Simulation summary

Compound & Symmetry & Theory & Remark & ΔH$_f$ [eV atom⁻¹] \\
\hline
tetragonal N1 Ru1 W1 & P4/nmm & PBE & - & -0.02 \\
triclinic Al3 As6 Ga2 In1 & P1 & PBEsol & - & -0.35 \\
TaWMo2S5Se3 & Pm & PET-OMAD-S (machine-learned potential) & doubtful: it includes the strain energy of another functional's geometry & -0.89 \\
rhombohedral ordered In$_{0.5}$Al$_{0.5}$ScO$_3$ & R3 & PBE & - & -2.85 \\
Be6ZnCdO8 & Imm2 & PBE+D3 & doubtful: it includes the strain energy of another functional's geometry & -2.20 \\
rhombohedral ordered In$_{0.5}$Ga$_{0.5}$N & R$\bar{3}$m & MACE-MPA-0 (machine-learned potential) & - & 0.15 \\
triclinic ordered Sn$_{0.25}$Ge$_{0.25}$Si$_{0.5}$O$_2$ & P$\bar{1}$ & LDA & doubtful: it includes the strain energy of another functional's geometry & -2.51 \\
cubic ordered CuI$_{0.75}$Cl$_{0.25}$ & P$\bar{4}$3m & PBEsol & - & -0.30 \\